formula & space group & method & remark & result \\
\hline
Nd$_4$As$_3$Se & I4/mmm & r2SCAN+rVV10 & 4f levels left out & calculated band gap 0.00 eV \\
Zr$_2$CTe & P6$_3$/mmc & r2SCAN meta-GGA & - & volume 18.2 Å³/atom \\